DFT results

- marcasite-type osmium diphosphide, -2% axial strain in the [100] direction: r2SCAN computed smallest direct gap 1.037 eV